Computed values

At the DFT-r2SCAN level, GaIrMgSr (R3m, no. 160) shows a density of 6.562 g/cm³, a mean distance to the nearest neighbour of 2.752 Å, a lattice constant a of 4.366 Å, a lattice constant c of 17.19 Å and a mean distance from the Ir site to its 6 nearest neighbours of 2.614 Å.